First-principles data

B2 Fe4 Y1 (space group Cmmm) by DFT (r2SCAN) -> calculated band-gap energy 0.0 eV
Cl4 Cu1 Sc1 (space group C2/c) by hybrid DFT (HSE06) -> calculated band-gap energy 3.2 eV
Bi2 Ce1 S6 Tl3 (space group C2/m) by hybrid DFT (HSE06) -> calculated band-gap energy 1.6 eV
MgV3O8 (space group P21/c) by hybrid DFT (HSE06) -> calculated band-gap energy 2.9 eV